- Cs2NaAlBi2 (Ibam): r2SCAN+rVV10 n(Cs 5p) per atom summed over filled states 6.0, band center ε_5p − E_VBM of occupied Cs states -9.60 eV, n(Al 3p) per atom summed over filled states 1.9, n(Bi 6s) per atom summed over filled states 1.7, band center ε_6s − E_VBM of occupied Bi states -10.05 eV, n(Bi 6p) per atom summed over filled states 4.2